Simulation summary

compound & space group & theory & maximum first-shell Sr–neighbour separation r_max [Å] \\
\hline
ordered Ba0.5Sr0.5RuO3 & Imm2 & GGA-PBE & 3.150 \\